First-principles data

compound, symmetry, system, method, remark, surface energy σ [J m-2]
Mg5RhPd5Pb, "P4/nmm, no. 129", (001) face, r²SCAN, -, 0.63
ZnIn2SnN4, "I-4, no. 82", (001) face, r²SCAN+rVV10, -, 2.30
GaAl2N3, "P3m1, no. 156", (11-20) face, r²SCAN, -, 2.30
fluorite-type CuAl2, -, (111) face, r²SCAN, -, 1.42
Ba8Ga3, "C2/m, no. 12", (201) face, r²SCAN+rVV10, -, 0.45
Sc2Cu2Ag, "I4/mmm, no. 139", (001) face, r²SCAN, -, 1.37
SrSc4InON2, "Cmcm, no. 63", (010) face, r²SCAN, -, 0.36
Li2AgSbS4, I-42m, (211) surface, r²SCAN, may be polar, 0.47